Within HSE06, MgNiBr4 in C2/m (carriers: electrons) (remark: or more, without spin-orbit coupling) is found to have a me* (HSE06, heaviest direction) of 50 m0.